First-principles data

compound; space group; system; method; remark; EA [eV]
Pb5S4Se (100); C2/m; 18.5 Å film; PBE; -; 3.88
MoSSe; P-3m1; 2D form, 2 layers; MS2; -; 3.75
HfGeO4 (100); Cmmm; 9.8 Å film; HSE06@PBE; -; 6.76
In4Te3S; -; 2D form; PBE0@PBE; doubtful; 3.69
Bi3SbSeTe5; Pm; 2D form, 1 layer; HSE06@PBE; doubtful; 4.13
BiTeI; P63mc; sheet, 2 layers; PBEsol+D3; doubtful; 3.85
CuPt-ordered In2PAs (11-20); -; 4.2 Å film; PBEsol; -; 3.64
BN; -; C substituting for N in a sheet, 1 in 16; PBE; -; 4.84